Fe5 Pd2 Pt5, (100) film, about 12 Å thick (on the ordered crystal's own axes), with Ni for the outermost Fe | PBEsol | mean NN distance: 2.541 Å | thickness excluding van der Waals radii: 10.55 Å | distance from a substituted site to the nearest host atom in the film: 2.402 Å
Bi1 In1 Mg14 (space group P-6m2), v_Mg⁰ (next to 12 Mg), 48-atom cell | v2-sregTM (remark: doubtful) | near-Fermi-level density of states (DOS, window half-width ≈ 0.4 eV): 0.408 states/eV per atom